formula & symmetry & theory & remark & calculated VBM–CBM gap [eV] & measured \\
\hline
cubic PuTlO$_{3}$ & Fd$\bar{3}$m & HSE06 & - & 1.6 & - \\
rhombohedral UTl$_{2}$CsCl$_{6}$ & R3 & r2SCAN+U & - & 2.3 & - \\
tetragonal ordered Hf$_{0.5}$Zr$_{1.5}$Ag & P4mm & r²SCAN & - & 0.0 & - \\
tetragonal CoBiSr$_{2}$O$_{6}$ & I4/m & r2SCAN+U & - & 1.0 & - \\
monoclinic CsAtBr$_{4}$ & C2/c & HSE06 & - & 2.9 & - \\
CaMgAsCl & R-3m & HSE06 & - & 2.6 & - \\
hexagonal Zn$_{6}$Pr$_{2}$Ge$_{3}$ & P$\bar{6}$2m & r²SCAN & 4f levels left out & 0.0 & - \\
orthorhombic AlLaO$_{3}$ & Imma & HSE06 & - & 5.1 & AlLaO3 (phase not stated): band gap 5.8 eV \\
rhombohedral Ba$_{7}$HfB$_{6}$O$_{18}$ & R$\bar{3}$ & HSE06 & - & 6.0 & - \\
Cs2CuMnBr6 & P4/nmm & HSE06 & - & 1.2 & - \\
tetragonal SiSe$_{2}$ & I4/mcm & GW (G0W0 from r2SCAN) & - & 3.4 & SiSe2 (phase not stated): band gap 2.4 eV \\
orthorhombic Ba$_{2}$OS & Cmc2$_{1}$ & r2SCAN+rVV10 & - & 2.4 & - \\
NaCuMgSe2 & P2/c & HSE06 & - & 3.1 & - \\
monoclinic InTlLiI$_{3}$ & P2$_{1}$/m & r2SCAN+rVV10 & - & 2.4 & - \\
tetragonal Ru$_{2}$MgO$_{6}$ & P4$_{2}$/mnm & GW (G0W0 from HSE06) & - & 1.2 & - \\
Sc2O3 & Pna21 & HSE06 & - & 6.0 & Sc2O3 (Ia-3): band gap 5.7 eV \\